Computed values

Formula & Symmetry & Theory & Theoretical bandgap energy [eV] \\
\hline
ordered Ba0.5Ca0.5CuSi & P-3m1 & HISS & 0.0 \\